Cu2MnHfS4 (I-42m, tetragonal) by MACE-MPA-0 (machine-learned potential) (remark: not the ground state) -> shear modulus (Hill average) 18.05 GPa, Young's modulus (Hill average) 49.87 GPa, elastic constant C11 85.80 GPa, elastic constant C12 61.76 GPa, elastic constant C13 62.95 GPa, elastic constant C33 85.81 GPa
4H-SiC (P63mc, hexagonal), initial symmetry P63mc by WC -> shear modulus (Hill average) 188.0 GPa, Young's modulus (Hill average) 438.3 GPa, elastic constant C11 494.5 GPa, elastic constant C12 109.3 GPa, elastic constant C13 53.86 GPa; vs measured: Young's modulus = 480 GPa (4H, single crystal, 298 K, p-type layer, doubly-clamped beams, resonant beam frequency), C11 = 502 GPa (hexagonal (4H, 6H), single crystal, one value given for both 4H and 6H), C12 = 95 GPa (hexagonal (4H, 6H), single crystal, one value given for both 4H and 6H), C13 = 52 GPa (4H, 300 K); SiC (α, P63mc): shear modulus = 191 GPa (ceramic, extrapolated to zero porosity)
HfTaCSi (P4/mmm, tetragonal) by MACE-MPA-0 (machine-learned potential) -> shear modulus (Hill average) 104.9 GPa, Young's modulus (Hill average) 265.1 GPa, elastic constant C11 351.9 GPa, elastic constant C12 199.7 GPa, elastic constant C13 67.73 GPa, elastic constant C33 330.6 GPa
Rb4HCl3 (Imma, orthorhombic) by PET-OMat-S (machine-learned potential) -> shear modulus (Hill average) 7.71 GPa, Young's modulus (Hill average) 19.35 GPa, highest zone-centre vibration of the computed cell 537.3 cm⁻¹, energy relative to the P4/mmm order -1.675 meV/atom, Poisson's ratio (Hill average) 0.255, longitudinal speed of sound in a polycrystal 2.999 km/s